{"compound": "zinc silicon nitride", "space_group": "P3m1", "system": "+1% biaxial strain in the (11-20) plane", "method": "DFT-PBE", "strain energy [meV per atom]": 2.216, "average in-plane stress (tensile positive) [GPa]": 3.389}